DFT results

Within optB88-vdW//rev-vdW-DF2, CH3CH2C* → CH3CHC* + H* on Rh(100) (remark: the same calculation in rev-vdW-DF2 missed its lab check) is found to have an activation energy from the adsorbed reactant of 0.67 eV. the splitting of surface-bound NH3 into surface-bound NH2 and H on the iridium (211) surface already carrying 1.6 cyclopentadienyl ligands per square nanometer (periodic surface cell of 1.82 square nanometres) was studied in r2SCAN+rVV10//rev-vdW-DF2 (remark: the same calculation in rev-vdW-DF2 missed its lab check on clean surfaces' barriers), where its activation energy from the adsorbed reactant equals 1.06 eV and its reverse activation energy relative to the separately adsorbed products equals 1.83 eV. the reaction NH2* → NH* + H* on Si-terminated tetragonal MoSi2(112) precovered with 16.9 Si per nm² (1.24 nm² cell) was studied in r2SCAN+rVV10//rev-vdW-DF2 (remark: the same calculation in rev-vdW-DF2 missed its lab check on clean surfaces' barriers; the surface itself rearranges; the layer rearranges into a lower form than its reference; the layer has a lower arrangement that the search missed; counts from the reactant's rearranged layer), where its activation energy from the adsorbed reactant equals 1.32 eV. Within optB88-vdW//rev-vdW-DF2, the step SiH2CH3* → CH3* + SiH2* on the (131) surface of C54-TiSi2 (a < b < c) with Si/Ti termination (remark: the same calculation in rev-vdW-DF2 missed its lab check; the saddle has no imaginary mode on a rigid slab) is found to have an activation energy from the adsorbed reactant of 0.50 eV. Within RPBE//rev-vdW-DF2, the reaction HfHCp(NH)Cl* → HfCp(NH)Cl* + H* on Hf/N-terminated HfN(100) is found to have an activation energy from the adsorbed reactant of 0.84 eV. Within optB88-vdW//rev-vdW-DF2, the reaction Rh(CH2CHCH2)(CO)2* → Rh(CO)2* + CH2CHCH2* on the Al/Rh termination of RhAl(110) precovered by C2H5 at 4.0 per nm² (periodic surface cell of 1.01 square nanometres) (remark: the same calculation in rev-vdW-DF2 missed its lab check on clean surfaces' barriers; the layer rearranges into a higher form than its reference, and a lower one may exist; DFT didn't follow the whole path) is found to have an activation energy from the adsorbed reactant of 1.31 eV. CH3CH2I* → CH3CHI* + H* on Mo(110) precovered with 5.3 I/nm² (periodic surface cell of 1.12 square nanometres) was studied in rev-vdW-DF2 (remark: this method missed its lab check on clean surfaces' barriers; the barrier may be too high, as the path starts above the reactants' lowest state; the layer rearranges into a higher form than its reference, and a lower one may exist), where its activation energy from the adsorbed reactant equals 1.18 eV and its TS energy vs. gas-phase reactant equals 0.41 eV. Within rev-vdW-DF2, the reaction CH3NH2* → CH2NH2* + H* on Al/Cu-terminated η2-CuAl(001) (axes b < c < a) (remark: this method missed its lab check) is found to have an activation energy from the adsorbed reactant of 1.49 eV and a TS energy vs. gas-phase reactant of 0.14 eV. the reaction CH3CNCH* → CH2CNCH* + H* on Co/Si-terminated CoSi2(110) was studied in optB88-vdW//rev-vdW-DF2 (remark: the same calculation in rev-vdW-DF2 missed its lab check), where its activation energy from the adsorbed reactant equals 0.74 eV. Within rev-vdW-DF2, CHOH(a) → COH(a) + H(a) on the Al-terminated (10-11) face of Ni2Al3 (remark: this method missed its lab check) is found to have an activation energy from the adsorbed reactant of 1.50 eV. CH2N* → HCN* + H* on Pt(111) was studied in r2SCAN+rVV10//rev-vdW-DF2 (remark: the same calculation in rev-vdW-DF2 missed its lab check), where its activation energy from the adsorbed reactant equals 1.20 eV. the dissociation of adsorbed NbI5 into adsorbed NbI4 and I on the H-covered, Si-terminated NbSi2(10-12) surface (9.8 H nm⁻²) (periodic surface cell of 1.53 square nanometres) was studied in rev-vdW-DF2 (remark: this method missed its lab check on clean surfaces' barriers; the surface itself rearranges; the layer rearranges into a higher form than its reference, and a lower one may exist), where its activation energy from the adsorbed reactant equals 0.23 eV and its transition-state energy relative to that on the clean surface, both referenced to the gas phase equals 1.33 eV. the elementary step WOCl4* → WOCl3* + Cl* on the Si termination of tetragonal WSi2(112) at 7.2 nm⁻² H precoverage (periodic surface cell of 1.24 square nanometres) was studied in rev-vdW-DF2 (remark: this method missed its lab check on clean surfaces' barriers; the layer rearranges into a higher form than its reference, and a lower one may exist; DFT didn't follow the whole path), where its activation energy from the adsorbed reactant equals 0.83 eV. Within rev-vdW-DF2, the reaction TaCp(NH)(CO)* → TaCp(NH)* + CO* on N-terminated ε-TaN(10-11) (remark: this method missed its lab check) is found to have an activation energy from the adsorbed reactant of 1.13 eV. CHOH* → CH* + OH* on the Al/Cu-terminated θ-CuAl2(101) surface was studied in optB88-vdW//rev-vdW-DF2 (remark: the same calculation in rev-vdW-DF2 missed its lab check), where its activation energy from the adsorbed reactant equals 0.33 eV. Within RPBE//rev-vdW-DF2, the reaction Al(CH3CH(CH2)CH3)2F* → Al(CH3CH(CH2)CH3)F* + CH3CH(CH2)CH3* on Al-terminated D023-ZrAl3(110) is found to have an activation energy from the adsorbed reactant of 0.00 eV and a TS energy vs. gas-phase reactant of -0.42 eV.